First-principles data

| Formula | Symmetry | Theory | Remark | Formation energy referenced to the P21/m phases of NiTi and PdTi [meV/atom] |
|---|---|---|---|---|
| NiPd$_3$Ti$_4$ | #8 | r2SCAN | doubtful: it includes the strain energy of another functional's geometry | 31.17 |
| Ni$_3$PdTi$_4$ | #8 | RPA@r2SCAN | doubtful: it includes the strain energy of another functional's geometry | 39.05 |